Calculated properties

1. bare NiSi (010) substrate (Pnma axes, b < a, c), surface Ni atom (bonded to 4 Si, and to I of the adsorbate; 0.2 Å above the adsorbate-free surface's top heavy atom; one of 2 alike) beside reacted HfI4 (split into HfI2 (on Ni and Si), I (on Ni) and I (on Si)), adsorbed at a surface density of 0.89 × 10¹⁴ per cm²: r²SCAN ΔSCF on r²SCAN+rVV10 geometries (remark: its lab check passed, but had no case like this; the thin slab distorts; the surface is metastable, as it has a lower form; other products may be lower) core-level Ni 2p3/2 binding-energy shift (relative to the substrate's own line) -0.84 eV, initial-state part of the Ni 2p3/2 shift (relative to the substrate's own line) -0.84 eV, final-state (screening) part of the Ni 2p3/2 shift (relative to the substrate's own line) 0.00 eV